[r²SCAN] As1 In3 Se6 in Cm: density = 5.33 g/cm^3, energy relative to competing phases = 41 meV/atom, E_coh = 3.04 eV atom⁻¹
[r²SCAN] Cu1 F5 Rb2 in Pnma: density = 4.34 g/cm^3, energy relative to competing phases = -33 meV/atom, E_coh = 3.68 eV atom⁻¹
[r²SCAN] Ca3 O6 Te1 in P2₁/c: density = 4.40 g/cm^3, energy relative to competing phases = -72 meV/atom, E_coh = 5.17 eV atom⁻¹
[HSE06] Fe4 O16 Rh3 Sb1 Zn4 in C2/m: density = 6.28 g/cm^3, energy relative to competing phases = 27 meV/atom
[r²SCAN] Hf1 Ir4 Sc3 in P4/mmm: density = 13.33 g/cm^3, energy relative to competing phases = 16 meV/atom, E_coh = 6.96 eV atom⁻¹, DOS(EF) = 0.28 per eV per atom
[r²SCAN] P1 Sr1 in P-62m: density = 3.46 g/cm^3, energy relative to competing phases = -26 meV/atom, E_coh = 3.84 eV atom⁻¹
[r²SCAN] Co4 Fe1 Ga2 V1 in R-3m: density = 8.58 g/cm^3, energy relative to competing phases = 7 meV/atom, E_coh = 4.52 eV atom⁻¹, DOS(EF) = 0.25 per eV per atom
[r²SCAN] huntite-type TbGa₃(BO₃)₄: density = 5.22 g/cm^3, energy relative to competing phases = 7 meV/atom
[r²SCAN] Ca1 Pd2 Sc1 in Fm-3m: density = 6.39 g/cm^3, energy relative to competing phases = 84 meV/atom, E_coh = 4.30 eV atom⁻¹, DOS(EF) = 0.52 per eV per atom
[r²SCAN] Ca1 Rh1 in Pm-3m: density = 6.09 g/cm^3, energy relative to competing phases = 134 meV/atom, E_coh = 4.03 eV atom⁻¹, DOS(EF) = 0.53 per eV per atom
[r²SCANh] ordered Ba₀.₂₅Ca₅.₇₅SnO₈ in Cmmm: density = 3.88 g/cm^3, energy relative to competing phases = 40 meV/atom
[r²SCAN] Zr2Ti3Os in R-3m: density = 7.81 g/cm^3, energy relative to competing phases = -5 meV/atom, E_coh = 5.89 eV atom⁻¹, DOS(EF) = 1.07 per eV per atom
[r²SCAN] Ba3 Ir1 O7 Ti1 in Cmcm: density = 7.39 g/cm^3, energy relative to competing phases = 12 meV/atom, E_coh = 5.84 eV atom⁻¹, DOS(EF) = 0.25 per eV per atom
[r²SCAN] Al in Fm-3m: density = 2.80 g/cm^3, energy relative to competing phases = 0 meV/atom, DOS(EF) = 0.37 per eV per atom [experiment: density = 2.702 g/cm³ (fcc, 293 K)]
[r²SCAN] Fe31 Pd32 Si1 in I4/mmm: density = 9.77 g/cm^3, energy relative to competing phases = 18 meV/atom, E_coh = 4.52 eV atom⁻¹, DOS(EF) = 0.52 per eV per atom
[r²SCAN+rVV10] Ba2ZnGe2O7 in P-421m: density = 5.15 g/cm^3, energy relative to competing phases = -26 meV/atom, E_coh = 5.27 eV atom⁻¹